Formula, System, Theory, Remark, Activation free energy at 25 °C (largest rise from the reactants or any earlier minimum) [kJ mol⁻¹]
Ge–O bond cleavage in Ge(OH)3-OGe(OH)3 (a cluster model of GeO2) by HF in aqueous solution, "1 further explicit water, etchant at 1 mol/L, an alternative to the lowest path found, associative path", PBE0-D3(BJ)/SMD//B3LYP-D4, this method missed its lab check, 43.1
the aqueous cleavage of the Si-N bond of Si(NH2)F2-N(SiH3)2 (a cluster model of silicon nitride) by water (helped by NH3), "3 further explicit waters, etchant at 1 mol/L, an alternative to the lowest path found, associative path", ωB97M-V/SMD//B3LYP-D4, this method missed its lab check; ωB97M-V's Si-N barriers are far below those from measured etch rates, 38.0
the aqueous oxidation of the Si-Sb bond of Si(OH)3-SbH2 (a cluster model of antimony-doped silicon) by peracetic acid, "3 further explicit waters, etchant at 1 mol/L, a second alternative to the lowest path found, multistep oxidation", ωB97M-V/C-PCM//B3LYP-D4, "this method missed its lab check; rough, as a constrained structure stands in for a saddle", 85.8
hydrolytic cleavage of the silicon–oxygen bond of the SiO2 model compound Si(OH)3-OSi(OSiH3)3 by H2O in an aqueous medium, "3 further explicit waters, in pure water, an alternative to the lowest path found, associative path", LC-ωPBE-D3(BJ)/SMD//B3LYP-D4, this method missed its lab check, 76.1